DFT results

compound & space group & system & theory & remark & result \\
\hline
In₅N₃P₂(112̄0) slab & R3m & 5.6 Å thick film & PBEsol & - & surface energy σ 0.82 J m⁻² \\
TaSn₃SSe₇ & P3m1 & point defect Nb_Ta, 1 of 4 replaced & r2SCAN+D3(BJ) & - & lattice parameter a 3.725 Å; lattice constant c 24.75 Å; mean dopant-site bond length (CN = 6) 2.656 Å; volumetric strain based on volume per atom 0.009 % \\
Ti2SiGe3 & C222 & Sn substituting for Si, 1 in 6 & r2SCAN & - & lattice parameter a 5.007 Å; unit cell dimension b 8.574 Å; lattice constant c 8.749 Å; mean dopant-site bond length (CN = 10) 2.842 Å; volumetric strain based on volume per atom 1.940 % \\
Ti₂ZnN(001) slab & Cmcm & 8.3 Å thick film & LDA & - & vacuum work function 3.55 eV \\
La₂IrRhAu & Pm & - & BLYP & - & calculated band gap 0.00 eV \\
SnGeTe₂ & Pm & point defect Al_Ge (site 2 of 2), 1 of 8 replaced & PBEsol & - & calculated highest occupied to lowest unoccupied eigenvalue gap 0.000 eV \\
WMoSi₂(110) slab & P4mm & 13.4 Å thick film & HSE06 & - & DOS near EF (about ±0.2 eV) 0.319 states/eV per atom \\
BaSrSnTiO₆ & F4̄3m & - & PBEsol & - & bulk elastic modulus 168 GPa \\
LiFeW₂O₈ & C2/c & neutral point defect V_W, 48 atoms per supercell, pure elements as reference & r2SCAN & not the ground state & formation energy E_f 14.45 eV \\
ilmenite NiTiO₃ & R3̄ & point defect Cl_O, 1 of 24 replaced & r2SCAN & not the ground state & substitution energy 3.76 eV \\
ScBiTe₃ & R3m & isolated sheet, 1 ML & LDA & doubtful & E_vac − E_CBM 4.83 eV \\
WFe₃(111) slab & Pm3̄m & 6.2 Å thick film & PBEsol & - & vacuum work function 5.29 eV \\